DFT results

HSEsol run on Ca₃HfZr₂N₆ in C2/m, No. 12, (100) surface plane, t_film = 21.1 Å (remark: doubtful: it includes the strain energy of another functional's geometry) finished: surface energy = 1.12 J m⁻²
r2SCAN run on 4H-metallic silver, point defect Ni(Ag) (site 1 of 2), 1 of 36 replaced finished: DOS near E_F (about ±0.4 eV) = 0.292 states/eV per atom